Calculated properties

crystal; space group; case; method; remark; isotropic HFCC for ¹³C [MHz]; dipolar ¹³C hyperfine coupling constant T (A∥ = a_iso + 2T) [MHz]
4H-SiC; P63mc, #186; defect pair of a substitutional Cl impurity at the C site and a substitutional Sc impurity at the Si site (ClC–ScSi), 4H polytype, charge -1, spin 1/2, on the hexagonal site of C and the quasi-cubic site of Si, about C1 symmetry, nucleus: C with 4 Si at 1.84 to 1.90 Å, 1.84 Å from the atom with the most spin; r2SCAN on HSE06 geometries; in a test radical the isotropic part was over 25% off the all-electron value; 34.6; 1.99